Relaxed structures from a DFT study of Zr at the Σ11 (113)[1-10] symmetric tilt grain boundary in bcc Mo

They can include metastable forms and reference structures, such as a clean host or a free molecule. Learned potentials proposed many of the starting structures, and made any amorphous part.

A periodic cell (Mo167Zr), relaxed in r2SCAN with the first 24 atoms held:
168
Lattice="6.6838 7.3892 0 -6.6838 7.3892 0 0 0 27.1508" pbc="T T T"
Mo -1.114 4.393 0.204
Mo 3.342 4.393 0.204
Mo -5.57 7.175 0.159
Mo -1.114 7.175 0.159
Mo 3.342 7.175 0.159
Mo 1.114 11.782 0.204
Mo -1.114 1.754 0.411
Mo -3.342 9.143 0.411
Mo 1.114 9.143 0.411
Mo -3.342 6.43 1.465
Mo 1.114 6.43 1.465
Mo 5.57 6.43 1.465
Mo -3.342 3.718 1.669
Mo 1.114 3.717 1.669
Mo -1.114 11.107 1.669
Mo -5.57 8.432 25.178
Mo -1.114 8.432 25.178
Mo 3.342 8.432 25.178
Mo 1.114 3.627 25.896
Mo -1.114 11.016 25.896
Mo 3.342 11.016 25.896
Mo -3.342 6.364 26.037
Mo 1.114 6.364 26.037
Mo 5.57 6.364 26.037
Mo -5.57 8.52 2.284
Mo -1.114 8.52 2.283
Mo 3.342 8.52 2.284
Mo -1.115 5.721 2.751
Mo 3.341 5.721 2.751
Mo 1.114 13.11 2.751
Mo -1.115 3.078 3.083
Mo -3.343 10.467 3.086
Mo 1.113 10.467 3.086
Mo -3.342 7.796 3.657
Mo 1.114 7.796 3.656
Mo 5.57 7.796 3.656
Mo -3.342 5.05 4.145
Mo 1.113 5.051 4.145
Mo -1.115 12.44 4.143
Mo 1.115 2.412 4.57
Mo -1.113 9.8 4.572
Mo 3.342 9.801 4.57
Mo -5.569 7.095 5.071
Mo -1.114 7.095 5.071
Mo 3.342 7.095 5.071
Mo -1.114 4.41 5.549
Mo 3.342 4.41 5.546
Mo 1.114 11.799 5.546
Mo -1.114 1.744 5.991
Mo -3.341 9.132 5.995
Mo 1.114 9.132 5.995
Mo -3.34 6.436 6.483
Mo 1.114 6.436 6.483
Mo 5.571 6.436 6.479
Mo -3.34 3.745 6.967
Mo 1.114 3.745 6.967
Mo -1.113 11.136 6.961
Mo -1.113 8.446 7.448
Mo -5.567 8.451 7.441
Mo 3.341 8.451 7.441
Mo 3.341 5.749 7.926
Mo -1.113 5.75 7.93
Mo 1.118 13.138 7.926
Mo -1.112 3.085 8.39
Mo -3.338 10.472 8.382
Mo 1.115 10.472 8.382
Mo -3.332 7.791 8.844
Mo 1.107 7.791 8.844
Mo 5.571 7.796 8.835
Mo -3.341 5.075 9.357
Mo 1.115 5.076 9.357
Mo -1.113 12.467 9.351
Mo 1.127 2.441 9.791
Mo -1.112 9.843 9.79
Mo 3.333 9.83 9.791
Mo -5.56 7.086 10.243
Mo 3.335 7.086 10.242
Mo -1.113 7.069 10.278
Mo -1.111 4.393 10.851
Mo 3.349 4.418 10.879
Mo 1.112 11.806 10.88
Mo -1.112 1.75 11.173
Mo -3.333 9.163 11.171
Mo 1.11 9.162 11.172
Mo -3.36 6.36 11.615
Mo 1.136 6.359 11.615
Mo 5.573 6.359 11.578
Mo -3.347 3.743 12.292
Mo 1.122 3.742 12.291
Mo -1.112 11.179 12.319
Mo -5.571 8.411 12.449
Mo 3.347 8.411 12.448
Mo -1.112 8.482 12.461
Mo 5.573 7.594 13.732
Mo -3.359 7.693 13.743
Mo 1.138 7.691 13.743
Mo -1.112 2.868 13.759
Zr -1.113 5.642 13.776
Mo -3.35 10.431 13.773
Mo 1.126 10.43 13.773
Mo 3.299 5.647 13.975
Mo 1.159 13.036 13.973
Mo -5.573 8.38 15.046
Mo 3.354 8.38 15.047
Mo -1.11 8.425 15.055
Mo -3.331 3.685 15.249
Mo 1.108 3.686 15.249
Mo -1.111 11.101 15.239
Mo -3.357 6.3 15.875
Mo 1.132 6.3 15.876
Mo 5.573 6.292 15.886
Mo -1.111 1.672 16.344
Mo -3.338 9.093 16.344
Mo 1.115 9.092 16.344
Mo -1.111 4.326 16.68
Mo 3.347 4.337 16.668
Mo 1.114 11.725 16.668
Mo -5.556 7.006 17.239
Mo -1.112 7 17.232
Mo 3.332 7.006 17.239
Mo 1.123 2.357 17.732
Mo 3.339 9.746 17.733
Mo -1.111 9.755 17.741
Mo -3.341 4.997 18.158
Mo 1.115 4.998 18.159
Mo -1.113 12.392 18.156
Mo -3.336 7.706 18.665
Mo 1.112 7.706 18.666
Mo 5.571 7.707 18.668
Mo -1.112 3.001 19.129
Mo -3.339 10.39 19.137
Mo 1.115 10.39 19.137
Mo -1.112 5.667 19.583
Mo 3.342 5.664 19.582
Mo 1.117 13.053 19.581
Mo -5.569 8.359 20.066
Mo -1.113 8.358 20.067
Mo 3.343 8.36 20.067
Mo 1.114 3.661 20.552
Mo 3.345 11.05 20.552
Mo -1.113 11.052 20.558
Mo -3.341 6.343 21.03
Mo 1.115 6.343 21.03
Mo 5.571 6.342 21.031
Mo -1.112 1.656 21.522
Mo -3.34 9.045 21.52
Mo 1.117 9.045 21.52
Mo -1.114 4.319 21.97
Mo 3.342 4.32 21.973
Mo 1.114 11.709 21.973
Mo -5.569 6.993 22.43
Mo -1.113 6.994 22.431
Mo 3.343 6.993 22.43
Mo 1.115 2.322 22.94
Mo -1.113 9.711 22.94
Mo 3.343 9.711 22.941
Mo -3.343 4.946 23.387
Mo 1.114 4.946 23.387
Mo -1.115 12.337 23.389
Mo -3.342 7.703 23.834
Mo 1.114 7.702 23.834
Mo 5.57 7.703 23.834
Mo -1.114 2.981 24.477
Mo -3.342 10.37 24.474
Mo 1.113 10.37 24.475
Mo -1.113 5.625 24.767
Mo 3.342 5.627 24.768
Mo 1.115 13.016 24.768

A periodic cell (Mo168Zr), relaxed in r2SCAN with the first 24 atoms held:
169
Lattice="6.6838 7.3892 0 -6.6838 7.3892 0 0 0 27.1508" pbc="T T T"
Mo -1.114 4.393 0.204
Mo 3.342 4.393 0.204
Mo -5.57 7.175 0.159
Mo -1.114 7.175 0.159
Mo 3.342 7.175 0.159
Mo 1.114 11.782 0.204
Mo -1.114 1.754 0.411
Mo -3.342 9.143 0.411
Mo 1.114 9.143 0.411
Mo -3.342 6.43 1.465
Mo 1.114 6.43 1.465
Mo 5.57 6.43 1.465
Mo -3.342 3.718 1.669
Mo 1.114 3.717 1.669
Mo -1.114 11.107 1.669
Mo -5.57 8.432 25.178
Mo -1.114 8.432 25.178
Mo 3.342 8.432 25.178
Mo 1.114 3.627 25.896
Mo -1.114 11.016 25.896
Mo 3.342 11.016 25.896
Mo -3.342 6.364 26.037
Mo 1.114 6.364 26.037
Mo 5.57 6.364 26.037
Mo -5.571 8.519 2.271
Mo -1.114 8.519 2.271
Mo 3.341 8.519 2.271
Mo -1.115 5.716 2.739
Mo 3.341 5.717 2.74
Mo 1.113 13.104 2.74
Mo -1.116 3.072 3.069
Mo -3.343 10.462 3.069
Mo 1.113 10.461 3.071
Mo -3.342 7.791 3.643
Mo 1.113 7.792 3.643
Mo 5.569 7.791 3.644
Mo -3.343 5.041 4.128
Mo 1.113 5.042 4.126
Mo -1.115 12.431 4.127
Mo 1.114 2.403 4.552
Mo -1.114 9.792 4.555
Mo 3.341 9.793 4.554
Mo -5.571 7.085 5.047
Mo -1.113 7.087 5.047
Mo 3.34 7.087 5.047
Mo -1.114 4.397 5.522
Mo 3.339 4.398 5.521
Mo 1.113 11.787 5.528
Mo -1.116 1.733 5.963
Mo -3.341 9.122 5.964
Mo 1.114 9.122 5.972
Mo -3.338 6.422 6.454
Mo 1.113 6.422 6.457
Mo 5.567 6.421 6.454
Mo -3.341 3.732 6.937
Mo 1.113 3.728 6.936
Mo -1.115 11.121 6.934
Mo -5.571 8.431 7.407
Mo -1.109 8.435 7.415
Mo 3.335 8.437 7.413
Mo -1.111 5.734 7.888
Mo 3.337 5.73 7.888
Mo 1.114 13.119 7.894
Mo -1.109 3.065 8.348
Mo -3.345 10.451 8.343
Mo 1.112 10.46 8.37
Mo -3.34 7.778 8.783
Mo 1.109 7.771 8.811
Mo 5.571 7.777 8.784
Mo -3.34 5.049 9.302
Mo 1.115 5.054 9.324
Mo -1.12 12.439 9.308
Mo -1.119 9.8 9.747
Mo 3.339 9.797 9.747
Mo 1.12 2.403 9.757
Mo -5.566 7.059 10.205
Mo -1.105 7.062 10.226
Mo 3.326 7.072 10.207
Mo -1.079 4.37 10.792
Mo 3.308 4.384 10.813
Mo 1.109 11.806 10.869
Mo -1.097 1.722 11.125
Mo -3.362 9.128 11.124
Mo 1.114 9.134 11.158
Mo -3.269 6.398 11.5
Mo 5.476 6.387 11.503
Mo 1.135 6.333 11.574
Mo -3.277 3.68 12.164
Mo -1.187 11.074 12.171
Mo 1.117 3.707 12.264
Mo -5.579 8.332 12.439
Mo -1.083 8.434 12.445
Mo 3.318 8.4 12.435
Mo 5.492 7.741 13.749
Mo -3.294 7.797 13.748
Mo -1.067 2.879 13.754
Mo -4.36 5.432 13.758
Zr -1.161 5.619 13.76
Mo 3.4 5.599 13.765
Mo 1.16 7.607 13.752
Mo 1.129 10.315 13.76
Mo -3.39 10.409 13.753
Mo -0.108 12.777 13.763
Mo -5.578 8.306 15.07
Mo -1.082 8.403 15.067
Mo 3.32 8.374 15.077
Mo 1.115 3.674 15.245
Mo -3.276 3.648 15.342
Mo -1.184 11.036 15.336
Mo 1.136 6.296 15.93
Mo -3.27 6.36 16.009
Mo 5.475 6.351 16.005
Mo -1.097 1.682 16.383
Mo -3.363 9.085 16.383
Mo 1.115 9.093 16.354
Mo 1.108 11.758 16.648
Mo -1.08 4.325 16.716
Mo 3.31 4.338 16.695
Mo -5.565 7.007 17.298
Mo -1.104 7.011 17.279
Mo 3.326 7.02 17.295
Mo 1.121 2.352 17.755
Mo -1.119 9.749 17.766
Mo 3.339 9.747 17.765
Mo -3.339 4.994 18.212
Mo 1.116 5 18.185
Mo -1.12 12.384 18.205
Mo -3.34 7.719 18.728
Mo 1.109 7.712 18.7
Mo 5.571 7.719 18.726
Mo 1.112 10.398 19.147
Mo -1.109 3.003 19.166
Mo -3.346 10.39 19.17
Mo -1.111 5.668 19.617
Mo 3.337 5.664 19.617
Mo 1.114 13.054 19.611
Mo -5.57 8.362 20.1
Mo -1.109 8.366 20.093
Mo 3.336 8.368 20.094
Mo 1.114 3.661 20.577
Mo -1.115 11.055 20.58
Mo 3.344 11.054 20.577
Mo -3.339 6.347 21.058
Mo 1.113 6.346 21.054
Mo 5.567 6.346 21.058
Mo -1.115 1.662 21.549
Mo -3.34 9.051 21.549
Mo 1.115 9.052 21.541
Mo -1.113 4.32 21.992
Mo 3.34 4.321 21.994
Mo 1.113 11.71 21.987
Mo -5.57 6.995 22.45
Mo -1.112 6.997 22.449
Mo 3.341 6.997 22.449
Mo 1.115 2.326 22.955
Mo -1.113 9.715 22.952
Mo 3.342 9.716 22.953
Mo -3.343 4.947 23.403
Mo 1.113 4.947 23.404
Mo -1.115 12.336 23.403
Mo -3.342 7.707 23.847
Mo 1.114 7.707 23.847
Mo 5.569 7.706 23.846
Mo -1.114 2.983 24.49
Mo -3.342 10.372 24.489
Mo 1.114 10.372 24.487
Mo -1.113 5.627 24.778
Mo 3.342 5.628 24.779
Mo 1.115 13.015 24.778

A periodic cell (Mo168), relaxed in r2SCAN with the first 24 atoms held:
168
Lattice="6.6838 7.3892 0 -6.6838 7.3892 0 0 0 27.1508" pbc="T T T"
Mo -1.114 4.393 0.204
Mo 3.342 4.393 0.204
Mo -5.57 7.175 0.159
Mo -1.114 7.175 0.159
Mo 3.342 7.175 0.159
Mo 1.114 11.782 0.204
Mo -1.114 1.754 0.411
Mo -3.342 9.143 0.411
Mo 1.114 9.143 0.411
Mo -3.342 6.43 1.465
Mo 1.114 6.43 1.465
Mo 5.57 6.43 1.465
Mo -3.342 3.718 1.669
Mo 1.114 3.717 1.669
Mo -1.114 11.107 1.669
Mo -5.57 8.432 25.178
Mo -1.114 8.432 25.178
Mo 3.342 8.432 25.178
Mo 1.114 3.627 25.896
Mo -1.114 11.016 25.896
Mo 3.342 11.016 25.896
Mo -3.342 6.364 26.037
Mo 1.114 6.364 26.037
Mo 5.57 6.364 26.037
Mo -5.571 8.52 2.272
Mo -1.113 8.521 2.272
Mo 3.342 8.52 2.273
Mo -1.115 5.718 2.74
Mo 3.342 5.719 2.741
Mo 1.113 13.106 2.742
Mo -1.115 3.074 3.072
Mo -3.342 10.464 3.071
Mo 1.114 10.464 3.073
Mo -3.342 7.794 3.643
Mo 1.113 7.795 3.644
Mo 5.569 7.793 3.646
Mo -3.343 5.045 4.13
Mo 1.114 5.045 4.127
Mo -1.114 12.434 4.133
Mo 1.115 2.406 4.556
Mo -1.114 9.796 4.556
Mo 3.342 9.797 4.556
Mo -1.113 7.091 5.047
Mo -5.57 7.09 5.051
Mo 3.341 7.091 5.051
Mo -1.114 4.402 5.523
Mo 3.34 4.402 5.524
Mo 1.113 11.792 5.533
Mo -1.115 1.738 5.968
Mo -3.341 9.127 5.968
Mo 1.114 9.129 5.974
Mo -3.342 6.429 6.456
Mo 1.117 6.429 6.457
Mo 5.568 6.427 6.46
Mo -3.342 3.738 6.941
Mo 1.115 3.734 6.939
Mo -1.115 11.127 6.945
Mo -5.575 8.439 7.417
Mo -1.109 8.446 7.413
Mo 3.34 8.446 7.418
Mo -1.111 5.742 7.882
Mo 3.341 5.738 7.894
Mo 1.112 13.127 7.904
Mo -1.109 3.076 8.351
Mo -3.344 10.458 8.35
Mo 1.11 10.47 8.377
Mo -3.346 7.785 8.79
Mo 1.112 7.784 8.807
Mo 5.572 7.787 8.794
Mo -3.342 5.061 9.306
Mo 1.12 5.063 9.321
Mo -1.122 12.454 9.322
Mo 1.124 2.417 9.768
Mo -1.12 9.806 9.759
Mo 3.341 9.809 9.759
Mo -5.568 7.065 10.223
Mo -1.108 7.071 10.204
Mo 3.322 7.081 10.214
Mo -1.07 4.388 10.792
Mo 3.321 4.386 10.83
Mo 1.099 11.813 10.88
Mo -1.094 1.752 11.129
Mo -3.36 9.13 11.135
Mo 1.099 9.138 11.166
Mo 1.137 6.342 11.544
Mo -3.262 6.388 11.508
Mo 5.464 6.417 11.527
Mo -3.281 3.688 12.158
Mo -1.186 11.071 12.195
Mo 1.124 3.732 12.285
Mo -1.084 8.393 12.442
Mo 3.283 8.402 12.448
Mo -5.567 8.347 12.45
Mo -3.266 7.725 13.748
Mo -1.056 3.024 13.751
Mo -4.383 5.354 13.764
Mo 3.456 5.578 13.78
Mo 1.117 7.545 13.751
Mo 5.489 7.84 13.751
Mo 1.099 10.281 13.762
Mo -3.363 10.363 13.757
Mo -0.103 12.849 13.761
Mo -5.562 8.311 15.061
Mo -1.08 8.356 15.07
Mo 3.284 8.367 15.066
Mo 1.127 3.686 15.234
Mo -3.28 3.645 15.35
Mo -1.18 11.027 15.313
Mo -3.254 6.342 16
Mo 1.135 6.293 15.955
Mo 5.466 6.371 15.982
Mo 1.099 9.089 16.348
Mo -1.094 1.699 16.382
Mo -3.357 9.079 16.375
Mo 1.101 11.759 16.637
Mo -1.071 4.331 16.715
Mo 3.325 4.333 16.684
Mo -5.565 7.008 17.282
Mo -1.106 7.012 17.301
Mo 3.321 7.021 17.288
Mo 1.125 2.357 17.747
Mo -1.117 9.748 17.755
Mo 3.342 9.751 17.755
Mo -3.34 4.998 18.208
Mo 1.122 5.001 18.189
Mo -1.12 12.392 18.192
Mo -3.344 7.72 18.721
Mo 1.114 7.718 18.703
Mo 5.574 7.721 18.719
Mo 1.111 10.403 19.14
Mo -1.107 3.007 19.165
Mo -3.343 10.391 19.164
Mo -1.11 5.669 19.623
Mo 3.342 5.666 19.612
Mo 1.113 13.057 19.603
Mo -5.573 8.365 20.092
Mo -1.108 8.371 20.095
Mo 3.341 8.372 20.09
Mo 1.117 3.662 20.576
Mo -1.113 11.055 20.57
Mo 3.343 11.056 20.574
Mo -3.342 6.349 21.056
Mo 1.116 6.348 21.054
Mo 5.568 6.347 21.052
Mo -1.113 1.663 21.545
Mo -3.338 9.052 21.545
Mo 1.116 9.054 21.54
Mo -1.113 4.32 21.992
Mo 3.342 4.323 21.991
Mo 1.114 11.712 21.983
Mo -5.57 6.996 22.446
Mo -1.111 6.997 22.45
Mo 3.343 6.999 22.446
Mo 1.115 2.326 22.952
Mo -1.113 9.717 22.951
Mo 3.343 9.717 22.951
Mo -3.343 4.947 23.401
Mo 1.115 4.947 23.403
Mo -1.114 12.337 23.398
Mo -3.342 7.707 23.846
Mo 1.115 7.708 23.846
Mo 5.57 7.707 23.845
Mo -1.114 2.984 24.487
Mo -3.342 10.373 24.487
Mo 1.115 10.373 24.487
Mo -1.113 5.628 24.777
Mo 3.343 5.627 24.778
Mo 1.115 13.015 24.777

A periodic cell (Mo167Zr), relaxed in r2SCAN with the first 24 atoms held:
168
Lattice="6.6838 7.3892 0 -6.6838 7.3892 0 0 0 27.1508" pbc="T T T"
Mo -1.114 4.393 0.204
Mo 3.342 4.393 0.204
Mo -5.57 7.175 0.159
Mo -1.114 7.175 0.159
Mo 3.342 7.175 0.159
Mo 1.114 11.782 0.204
Mo -1.114 1.754 0.411
Mo -3.342 9.143 0.411
Mo 1.114 9.143 0.411
Mo -3.342 6.43 1.465
Mo 1.114 6.43 1.465
Mo 5.57 6.43 1.465
Mo -3.342 3.718 1.669
Mo 1.114 3.717 1.669
Mo -1.114 11.107 1.669
Mo -5.57 8.432 25.178
Mo -1.114 8.432 25.178
Mo 3.342 8.432 25.178
Mo 1.114 3.627 25.896
Mo -1.114 11.016 25.896
Mo 3.342 11.016 25.896
Mo -3.342 6.364 26.037
Mo 1.114 6.364 26.037
Mo 5.57 6.364 26.037
Mo -5.57 8.528 2.278
Mo -1.114 8.527 2.279
Mo 3.342 8.527 2.279
Mo -1.115 5.729 2.749
Mo 3.341 5.729 2.749
Mo 1.113 13.119 2.751
Mo -1.115 3.087 3.085
Mo -3.343 10.477 3.085
Mo 1.113 10.478 3.081
Mo -3.343 7.809 3.654
Mo 1.114 7.81 3.652
Mo 5.57 7.809 3.654
Mo -3.343 5.064 4.145
Mo 1.113 5.065 4.141
Mo -1.115 12.454 4.145
Mo 1.115 2.428 4.573
Mo -1.114 9.818 4.567
Mo 3.343 9.818 4.567
Mo -5.57 7.114 5.066
Mo -1.115 7.116 5.066
Mo 3.344 7.116 5.066
Mo -1.116 4.432 5.545
Mo 3.343 4.431 5.546
Mo 1.114 11.82 5.548
Mo -1.11 1.766 5.994
Mo -3.345 9.155 5.994
Mo 1.114 9.161 5.981
Mo -3.344 6.463 6.484
Mo 1.115 6.463 6.474
Mo 5.575 6.463 6.484
Mo -3.338 3.77 6.966
Mo 1.115 3.776 6.961
Mo -1.116 11.159 6.966
Mo -5.569 8.483 7.449
Mo -1.116 8.482 7.433
Mo 3.346 8.482 7.433
Mo -1.115 5.782 7.915
Mo 3.345 5.782 7.915
Mo 1.115 13.169 7.926
Mo -1.111 3.113 8.38
Mo -3.341 10.503 8.38
Mo 1.116 10.504 8.387
Mo -3.34 7.823 8.842
Mo 1.116 7.845 8.803
Mo 5.571 7.822 8.842
Mo 1.115 5.115 9.349
Mo -3.339 5.104 9.357
Mo -1.116 12.494 9.357
Mo 1.116 2.48 9.798
Mo -1.109 9.868 9.803
Mo 3.341 9.867 9.803
Mo -5.568 7.11 10.247
Mo -1.13 7.133 10.224
Mo 3.361 7.133 10.225
Mo -1.157 4.473 10.847
Mo 3.389 4.473 10.848
Mo 1.117 11.834 10.893
Mo -1.099 1.817 11.188
Mo -3.353 9.205 11.188
Mo 1.116 9.187 11.183
Mo 1.115 6.511 11.509
Mo -3.344 6.379 11.604
Mo 5.576 6.379 11.604
Mo -3.353 3.795 12.328
Mo -1.099 11.184 12.328
Zr 1.115 3.931 12.436
Mo -5.568 8.384 12.457
Mo -1.118 8.436 12.458
Mo 3.351 8.436 12.459
Mo -3.345 7.648 13.729
Mo 1.118 7.578 13.718
Mo 5.58 7.648 13.729
Mo -1.203 3 13.837
Mo -3.251 10.389 13.836
Mo 1.115 10.385 13.783
Mo 1.115 13.028 14.039
Mo -1.164 5.638 14.119
Mo 3.398 5.638 14.119
Mo -1.101 8.326 15.044
Mo 3.337 8.326 15.045
Mo -5.565 8.36 15.05
Mo -1.092 11.039 15.267
Mo 3.325 11.039 15.267
Mo 1.117 3.632 15.36
Mo -3.341 6.247 15.848
Mo 5.574 6.246 15.848
Mo 1.116 6.229 15.865
Mo 1.117 9.027 16.338
Mo -1.124 1.642 16.354
Mo -3.326 9.031 16.355
Mo -1.124 4.293 16.705
Mo 3.358 4.293 16.704
Mo 1.117 11.682 16.687
Mo -5.568 6.971 17.244
Mo -1.11 6.965 17.25
Mo 3.344 6.965 17.25
Mo 1.117 2.322 17.744
Mo -1.105 9.702 17.741
Mo 3.34 9.703 17.741
Mo -3.344 4.964 18.159
Mo 1.115 4.97 18.178
Mo -1.109 12.353 18.16
Mo -3.343 7.665 18.661
Mo 1.116 7.664 18.663
Mo 5.574 7.665 18.661
Mo -1.114 2.966 19.146
Mo -3.338 10.356 19.146
Mo 1.116 10.354 19.138
Mo -1.115 5.635 19.591
Mo 3.346 5.635 19.591
Mo 1.116 13.023 19.587
Mo -5.569 8.329 20.078
Mo -1.112 8.329 20.077
Mo 3.342 8.329 20.077
Mo 1.116 3.634 20.563
Mo -1.11 11.023 20.559
Mo 3.341 11.023 20.559
Mo -3.342 6.316 21.035
Mo 1.115 6.318 21.039
Mo 5.572 6.317 21.035
Mo -1.114 1.631 21.52
Mo -3.338 9.021 21.52
Mo 1.116 9.02 21.519
Mo -1.115 4.299 21.98
Mo 3.343 4.299 21.98
Mo 1.114 11.687 21.977
Mo -5.569 6.977 22.433
Mo -1.113 6.975 22.435
Mo 3.343 6.975 22.435
Mo 1.115 2.308 22.946
Mo -1.113 9.697 22.945
Mo 3.343 9.697 22.944
Mo -3.343 4.934 23.39
Mo 1.114 4.933 23.392
Mo -1.113 12.323 23.39
Mo -3.342 7.691 23.834
Mo 1.114 7.692 23.835
Mo 5.571 7.691 23.834
Mo -1.115 2.972 24.475
Mo -3.342 10.361 24.475
Mo 1.114 10.361 24.475
Mo -1.113 5.619 24.772
Mo 3.343 5.619 24.771
Mo 1.115 13.008 24.771

A periodic cell (Mo167Zr), relaxed in r2SCAN with the first 24 atoms held:
168
Lattice="6.6838 7.3892 0 -6.6838 7.3892 0 0 0 27.1508" pbc="T T T"
Mo -1.114 4.393 0.204
Mo 3.342 4.393 0.204
Mo -5.57 7.175 0.159
Mo -1.114 7.175 0.159
Mo 3.342 7.175 0.159
Mo 1.114 11.782 0.204
Mo -1.114 1.754 0.411
Mo -3.342 9.143 0.411
Mo 1.114 9.143 0.411
Mo -3.342 6.43 1.465
Mo 1.114 6.43 1.465
Mo 5.57 6.43 1.465
Mo -3.342 3.718 1.669
Mo 1.114 3.717 1.669
Mo -1.114 11.107 1.669
Mo -5.57 8.432 25.178
Mo -1.114 8.432 25.178
Mo 3.342 8.432 25.178
Mo 1.114 3.627 25.896
Mo -1.114 11.016 25.896
Mo 3.342 11.016 25.896
Mo -3.342 6.364 26.037
Mo 1.114 6.364 26.037
Mo 5.57 6.364 26.037
Mo -5.57 8.512 2.285
Mo -1.114 8.512 2.284
Mo 3.342 8.512 2.285
Mo -1.114 5.71 2.748
Mo 3.342 5.71 2.749
Mo 1.113 13.099 2.749
Mo -1.115 3.064 3.083
Mo -3.343 10.453 3.083
Mo 1.113 10.453 3.083
Mo -3.342 7.779 3.658
Mo 1.114 7.779 3.658
Mo 5.57 7.779 3.658
Mo -3.342 5.032 4.141
Mo 1.114 5.033 4.141
Mo -1.114 12.422 4.142
Mo 1.115 2.391 4.566
Mo -1.113 9.78 4.566
Mo 3.343 9.78 4.566
Mo -5.569 7.072 5.068
Mo -1.113 7.072 5.067
Mo 3.343 7.071 5.068
Mo -1.114 4.383 5.539
Mo 3.343 4.383 5.54
Mo 1.113 11.772 5.541
Mo -1.113 1.711 5.997
Mo -3.341 9.101 5.996
Mo 1.115 9.102 5.996
Mo -3.341 6.403 6.479
Mo 1.116 6.403 6.479
Mo 5.571 6.402 6.481
Mo -3.341 3.711 6.957
Mo 1.116 3.711 6.957
Mo -1.113 11.1 6.96
Mo -5.569 8.409 7.436
Mo -1.113 8.41 7.434
Mo 3.342 8.41 7.436
Mo -1.112 5.712 7.917
Mo 3.345 5.71 7.922
Mo 1.114 13.099 7.921
Mo -1.112 3.04 8.376
Mo -3.339 10.428 8.379
Mo 1.115 10.428 8.379
Mo -3.341 7.74 8.85
Mo 1.116 7.74 8.85
Mo 5.571 7.739 8.852
Mo -3.342 5.034 9.346
Mo 1.116 5.034 9.346
Mo -1.113 12.42 9.352
Mo 1.117 2.388 9.776
Mo -1.112 9.774 9.781
Mo 3.343 9.777 9.776
Mo -5.571 7.035 10.26
Mo -1.112 7.039 10.254
Mo 3.347 7.035 10.26
Mo -1.111 4.365 10.813
Mo 3.35 4.352 10.836
Mo 1.111 11.742 10.836
Mo -1.112 1.717 11.174
Mo -3.338 9.095 11.173
Mo 1.115 9.095 11.174
Mo -3.348 6.302 11.63
Mo 1.124 6.302 11.63
Mo 5.572 6.302 11.637
Mo -3.348 3.703 12.227
Mo 1.123 3.703 12.228
Mo -1.112 11.093 12.252
Mo -5.566 8.388 12.463
Mo -1.111 8.383 12.471
Mo 3.343 8.387 12.464
Mo -1.113 5.642 13.353
Mo 3.356 5.661 13.475
Mo 1.101 13.05 13.478
Mo -1.114 3.009 13.68
Mo -3.337 10.39 13.726
Mo 1.111 10.389 13.726
Mo -3.352 7.609 13.774
Mo 1.13 7.608 13.775
Mo 5.574 7.626 13.763
Mo 1.205 3.736 15.123
Mo -5.563 8.4 15.052
Mo -1.111 8.356 15.053
Mo 3.341 8.4 15.052
Mo 3.254 11.125 15.123
Mo -1.112 11.123 15.184
Mo -3.394 6.342 15.915
Mo 1.17 6.341 15.916
Mo 5.571 6.331 15.895
Mo -1.112 1.689 16.318
Mo -3.338 9.131 16.326
Mo 1.113 9.131 16.326
Zr -1.113 4.449 16.505
Mo 3.364 4.377 16.616
Mo 1.095 11.767 16.617
Mo -5.578 7.054 17.261
Mo -1.112 7.118 17.305
Mo 3.354 7.054 17.261
Mo 1.114 2.418 17.713
Mo -1.111 9.794 17.712
Mo 3.347 9.808 17.713
Mo -3.373 5.051 18.173
Mo 1.147 5.051 18.173
Mo -1.113 12.434 18.154
Mo 5.572 7.743 18.675
Mo -3.347 7.757 18.681
Mo 1.122 7.757 18.681
Mo -1.112 3.03 19.145
Mo -3.336 10.42 19.13
Mo 1.112 10.421 19.131
Mo -1.113 5.695 19.581
Mo 3.339 5.695 19.573
Mo 1.118 13.084 19.574
Mo -5.566 8.394 20.068
Mo -1.112 8.404 20.092
Mo 3.34 8.394 20.068
Mo -1.112 11.081 20.544
Mo 1.118 3.691 20.555
Mo 3.341 11.08 20.555
Mo -3.341 6.376 21.04
Mo 1.116 6.376 21.039
Mo 5.571 6.379 21.037
Mo -1.112 1.688 21.513
Mo -3.341 9.074 21.524
Mo 1.116 9.074 21.525
Mo -1.114 4.347 21.977
Mo 3.341 4.344 21.969
Mo 1.116 11.733 21.969
Mo -5.571 7.017 22.424
Mo -1.113 7.015 22.431
Mo 3.345 7.017 22.424
Mo 1.114 2.342 22.94
Mo -1.112 9.735 22.948
Mo 3.345 9.731 22.94
Mo -3.344 4.965 23.386
Mo 1.116 4.966 23.386
Mo -1.114 12.353 23.384
Mo -3.343 7.721 23.84
Mo 1.115 7.721 23.84
Mo 5.57 7.722 23.844
Mo -1.114 2.993 24.466
Mo -3.342 10.384 24.473
Mo 1.114 10.384 24.474
Mo -1.113 5.636 24.773
Mo 3.343 5.635 24.769
Mo 1.114 13.024 24.769
